Calculated properties

gas-phase ion-pair formation e⁻ + Y(NMe2)3 → Y(NMe2)2⁺ + NMe2⁻ + e⁻ by B2GP-PLYP-D3(BJ)//ωB97X-D3(BJ) (remark: not checked against measurements) => thermodynamic threshold energy at 0 K 8.25 eV
gas-phase dissociative ionization e⁻ + InBr3(NHMe2) → InBr3 + HNMe2⁺ + 2 e⁻ by CCSD(T)//ωB97X-D3(BJ) (remark: not checked against measurements) => thermodynamic threshold energy at 0 K 9.79 eV
gas-phase dissociative electron attachment e⁻ + NbCl4(OtBu) → NbCl4 + OtBu⁻ by PBE0-D3(BJ)//ωB97X-D3(BJ) (remark: not checked against measurements) => thermodynamic threshold energy at 0 K 1.68 eV
gas-phase DEA pathway of BH₂(NiPr₂) with BH₂⁻ as the ionic fragment and NiPr₂ as the neutral fragment by PBE0-D3(BJ)//ωB97X-D3(BJ) (remark: not checked against measurements; a ground state's spin is unsure) => thermodynamic threshold energy at 0 K 5.03 eV
gas-phase ion-pair formation e⁻ + GeCl(NMe2)2 → GeCl(NMe2)⁻ + NMe2⁺ (rearranged) + e⁻ by r²SCAN-D4//ωB97X-D3(BJ) (remark: not checked against measurements) => thermodynamic threshold energy at 0 K 6.28 eV
gas-phase dissociative electron attachment e⁻ + Cu(nacnac)(OH2) → Cu(OH2) + nacnac⁻, nacnac: N,N'-dimethyl-2,4-pentanediiminato by B2GP-PLYP-D3(BJ)//ωB97X-D3(BJ) (remark: not checked against measurements) => thermodynamic threshold energy at 0 K 2.10 eV
the gas-phase dissociative ionization e⁻ + MnCp(C2H4)(CO)2 → Mn(C2H4)(CO)2 + Cp⁺ + 2 e⁻ by B2GP-PLYP-D3(BJ)//ωB97X-D3(BJ) (remark: not checked against measurements; the double hybrid and the other functionals disagree; spin-contaminated) => thermodynamic threshold energy at 0 K 13.34 eV
gas-phase dissociative ionization e⁻ + Te(NEt2)(OH) → Te(OH)⁺ + NEt2 + 2 e⁻ by B2GP-PLYP-D3(BJ)//ωB97X-D3(BJ) (remark: not checked against measurements) => thermodynamic threshold energy at 0 K 10.54 eV